First-principles data

Task: estimate the r2SCAN meta-GGA result for AuLa3GeS7 (space group P63) (remark: signs depend on the cell's orientation).
Answer: r33^el 0.02 pm/V, r51^el -0.57 pm/V, r13^el -0.56 pm/V and r41^el 0.00 pm/V

Task: estimate the r2SCAN meta-GGA result for lithium hydrogen selenite (space group P212121) (remark: signs depend on the cell's orientation).
Answer: r63^el -0.21 pm/V, r41^el -0.19 pm/V and r52^el -0.21 pm/V

Task: estimate the r2SCAN meta-GGA result for Cd5B3O9Cl (space group Cm) (remark: signs depend on the cell's orientation).
Answer: r13^el 0.37 pm/V, r11^el 0.54 pm/V, r62^el -0.75 pm/V, r33^el 0.20 pm/V, r31^el 0.49 pm/V and r23^el -0.52 pm/V

Task: estimate the r2SCAN and r2SCAN+rVV10 result for ZnSrBaAs2 (space group Cmc21) (remark: signs depend on the cell's orientation).
Answer: r33^el -0.95 pm/V, r13^el -0.31 pm/V, r51^el -0.31 pm/V, r42^el 0.59 pm/V and r23^el 0.60 pm/V

Q: What does r2SCAN meta-GGA give for CrAg3O4F (space group P-43m) (remark: signs depend on the cell's orientation)?
A: The r41^el is -1.73 pm/V.

Task: estimate the r2SCAN meta-GGA result for SrGaSbO (space group P63mc) (remark: signs depend on the cell's orientation).
Answer: r51^el 0.53 pm/V, r33^el 0.85 pm/V and r13^el 0.28 pm/V

Task: estimate the r2SCAN and r2SCAN+rVV10 result for Bi2BaF12 (space group P1) (remark: signs depend on the cell's orientation).
Answer: r33^el -0.75 pm/V, r13^el -0.46 pm/V, r23^el -0.55 pm/V, r12^el -0.02 pm/V, r11^el 0.23 pm/V and r51^el -0.44 pm/V

Q: What does r2SCAN meta-GGA give for rhombohedral AlBiO3 (space group R3c) (remark: signs depend on the cell's orientation)?
A: The r51^el is 1.25 pm/V, the r33^el is 0.30 pm/V, the r13^el is 1.19 pm/V and the r22^el is 0.73 pm/V.